We ran DFT-r2SCAN on BaPdPtSn2 (space group I-4m2) and found that its theoretical density is 8.84 g/cm^3.

When Sr(BrO3)2 (space group Cc) is calculated with DFT-r2SCAN, the theoretical density is 3.97 g/cm^3.